According to rev-vdW-DF2, the reaction IrCp(CO)2* → Ir(CO)2* + (Cp)* on Ir(211) precovered with 7.7 O per nm² (simulation cell of 1.82 nm² in the surface plane) (remark: this method missed its lab check on clean surfaces' barriers; the barrier may be too high, as the path starts above the reactants' lowest state; no saddle was found on the path; the clean surface's value is doubtful) has a peak energy shift ΔE$_{peak}$ vs. the clean surface (proposed path, gas-referenced energies) of 3.15 eV.